According to r²SCAN, tetragonal LaAgZnGa2 (I-4m2) has an atomic volume of 20.3 Å³/atom. At the PBEsol level, FeIr2Rh (I-4m2) (at 6 GPa) (remark: without LO-TO splitting) shows a highest optical phonon frequency at Γ of 230 cm^-1.